DFT results

Task: estimate the HSE06 ΔSCF on r2SCAN+rVV10 geometries result for a surface O atom (bonded to H and Si, and to Hf of the adsorbate; level with the adsorbate-free surface's top heavy atom) beside the adsorbed product of the step Hf-O-H* + Sn(NMe2)4 → Hf-O-Sn(NMe2)3* + HNMe2 (earlier: HfCl4 binds at O-H and loses Cl as HCl, then H2O replaces the grafted group's Cl with OH, releasing HCl (three times)) on (101) surface of α-cristobalite SiO₂ with a single-silanol density of 4.9 nm⁻² (coverage = 0.61/nm2) (remark: its lab check passed, but had no case like this; the product may have lower forms).
Answer: core-level O 1s binding energy (from the vacuum level of the adsorbate-free surface, calibrated to one measured line) 539.43 eV and core-level O 1s binding-energy shift (relative to the substrate's own line) 1.48 eV